Calculated properties

compound & symmetry & case & theory & remark & result \\
\hline
tungsten vanadium sulfide WVS4 & No. 8 & two-dimensional structure, layer count 1 & mBEEF & - & work function φ 6.19 eV \\
strontium silver gold oxide Sr2AgAuO4 & No. 12 & neutral F at an interstitial site (F_i), 24 atoms per supercell & r2SCAN & - & maximum change in position of a host atom 0.659 angstrom \\
Pt4Pd5In4 & P-1 & neutral Pd-on-Pt antisite (site 1 of 2), 26-atom cell & PBEsol & - & DOS within ~0.4 eV of E_F 0.432 states/eV per atom \\
Ag4TiSiTe6 & No. 8 & - & SevenNet-0 (machine-learned potential) & - & polycrystalline shear modulus in the Voigt-Reuss-Hill approximation 8.14 GPa; Young's modulus E in the Hill approximation 22.83 GPa; highest zone-center phonon frequency of the computed cell 323.5 cm-1; enthalpy of mixing ΔH_mix from the Cmc21 end members Ag2TiTe3 and Ag2SiTe3 -6.462 meV atom⁻¹; Poisson's ratio (Voigt–Reuss–Hill average) 0.402; longitudinal acoustic velocity (polycrystalline average) 2.999 km/s \\
Cd2GeSe4 & No. 82 & neutral O at an interstitial site (O_i), 35-atom host supercell, chemical potentials taken from the elemental phases & r2SCAN+D3(BJ) & - & E_f -0.48 eV \\
Mg-Ti-Rh compound Mg3TiRh4 & No. 123 & neutral vacant Mg site (VMg) (site 1 of 3), 32-atom host supercell, chemical potentials taken from the elemental phases & HSE06 & doubtful: it includes the strain energy of another functional's geometry & E_f 3.93 eV \\
Sb4SiSe8 & No. 216 & - & PBEsol & - & enthalpy of formation -0.26 eV per atom \\
K2CuNbSe4 & Fddd & - & r2SCAN & - & V/N 29.5 A^3/atom \\